Simulation summary

transition-state theory on PBEsol run on a single S adatom on W(211) (remark: the same calculation in r2SCAN+rVV10 missed its lab check on barriers) finished: single-path hopping rate in the second most favorable direction at 25 °C = 4.2e+06 s⁻¹, single-path hopping rate in the second most favorable direction at 100 °C = 7.8e+07 s⁻¹, single-path hopping rate in the second most favorable direction at 250 °C = 2.2e+09 s⁻¹, single-path hopping rate in the second most favorable direction at 400 °C = 1.4e+10 s⁻¹